DFT results

RuCuAl4 (Cmmm), +2% biaxial strain in the (100) plane / PET-MAD-S 1.6 (machine-learned potential) / V/N 14.3 Å3/atom
BaHfNi4Al6 (P6/mmm), -2.4% biaxial strain in the (0001) plane / DFT-PBEsol / V/N 15.4 Å3/atom